Hf2Te3Se5 (Pm)
functional: DFT-HSE06
V/N: 27.4 Å³ per atom

trigonal TiPd₇Cu₄ (#164)
functional: DFT-PBEsol
V/N: 13.6 Å³ per atom

orthorhombic La₂Al₄SnSi₃ (#38)
functional: DFT-r2SCAN
V/N: 20.7 Å³ per atom

monoclinic Na₂Li₂ZrS₂O₂ (#12)
functional: MACE-MPA-0+D3(BJ) (machine-learned potential)
V/N: 14.4 Å³ per atom

LaCoPdP2 (P4/nmm)
functional: DFT-r2SCAN
V/N: 16.3 Å³ per atom

tetragonal TaRh₅Ga₄ (#123)
functional: MACE-MPA-0 (machine-learned potential)
V/N: 14.4 Å³ per atom

TaNb2C2 (R-3m)
functional: PET-OMat-S (machine-learned potential)
V/N: 13.1 Å³ per atom

orthorhombic ordered Ga₀.₁₂₅Al₀.₈₇₅As (#25)
functional: DFT-r2SCAN
V/N: 22.9 Å³ per atom